DFT results

Crystal; Space group; Theory; Result
Ba2MnH7; Cm; DFT (PBEsol); bulk elastic modulus 41 GPa
WTiMo2C4; Pmm2; SevenNet-0 (machine-learned potential); lowest zone-centre optic mode frequency (negative when imaginary) 80.14 cm-1
AuMgCu2; P4/mmm; hybrid DFT (HSE06); cell volume per atom 14.8 Å^3/atom
InGa4AlNAs5; Cm; PET-OMat-S (machine-learned potential); "GH 38.75 GPa; aggregate Young's modulus Y (VRH) 97.01 GPa; Poisson's ratio νH in the Hill approximation 0.252; calculated Vickers hardness (empirical relation) 5.851 GPa; longitudinal wave speed cL in a polycrystal 4.815 km s⁻¹; transverse sound velocity vt of the polycrystalline aggregate 2.773 km s⁻¹"
In5Ga2P3Sb4; R3m; DFT (r2SCAN); cell volume per atom 29.4 Å^3/atom
Ga2Se2S; Cm; r2SCAN+D3(BJ)-ATM; E_f -0.67 eV/atom
Pb3TeSe8; R-3m; HSE12; theoretical electronic band gap 0.00 eV
HfZrO4; P-42_1m; DFT (r2SCAN); "crystal density 7.265 g/cm^3; average nearest-neighbor distance ⟨dNN⟩ 2.092 Å; cell length a 4.853 Å; cell parameter along the c axis 6.478 Å; average distance from the Zr site to its 6 nearest neighbors 2.106 Å"